Calculated properties

Within r2SCAN on HSE06 geometries, a rhenium atom occupying a titanium lattice site (ReTi) in rutile (TiO2) (charge 0, spin 3/2, about D2h symmetry, nucleus: Ti with 6 O at 1.93 to 1.99 Å, 3.57 Å from the atom with the most spin, mean of 4 alike) (remark: hardly checked against measurements for such a metal; much of the isotropic part may be the PAW potential's error; the orbital term is left out, and may be large; in a test radical the isotropic part was over 25% off the all-electron value) is found to have an isotropic part of the ⁴⁷Ti hyperfine tensor of -1.27 MHz.

Au on Ti's site in tetragonal SrTiO3 [I4/mcm] (charge -2, spin 1/2, about C1 symmetry, nucleus: Ti with 6 O at 1.84 to 2.09 Å, 3.92 Å from the atom with the most spin) was studied in PBEsol on HSE06 geometries (remark: hardly checked against measurements for such a metal; this charge is never the stable one; some of the distortion may be the host's own), where its isotropic part of the ⁴⁷Ti hyperfine tensor equals -6.47 MHz and its ⁴⁷Ti anisotropic hyperfine coupling b (A∥ = a + 2b) equals -1.67 MHz.

A defect pair of a fluorine atom occupying an oxygen lattice site and a titanium atom occupying a hafnium lattice site (FO–TiHf) in zircon-type HfSiO4 (charge 0, spin 1/2, about Cs symmetry, nucleus: Ti with 7 O at 2.01 to 2.33 Å, part of the defect and with the most spin) was studied in HSE06 (remark: transition-metal guests' couplings missed their lab check; much of the isotropic part may be the PAW potential's error; the orbital term is left out, and may be large), where its isotropic part of the ⁴⁷Ti hyperfine tensor equals 46.3 MHz.

Within PBEsol on HSE06 geometries, Be on Al's site next to Ti on Al's site in wurtzite AlN [P63mc] (charge -1, spin 1/2, about Cs symmetry, nucleus: Ti with 5 N at 1.91 to 2.74 Å, part of the defect and with the most spin) (remark: transition-metal guests' couplings missed their lab check; much of the isotropic part may be the PAW potential's error; the orbital term is left out, and may be large) is found to have an isotropic part of the ⁴⁷Ti hyperfine tensor of 29.0 MHz.